DFT results

| formula | space group | theory | highest zone-centre vibration of the computed cell [cm⁻¹] | energy of mixing from GaN and BN in the F-43m structure [meV/atom] |
|---|---|---|---|---|
| Ga3BN4 | P-43m | BEEF-vdW | 709.2 | 209.8 |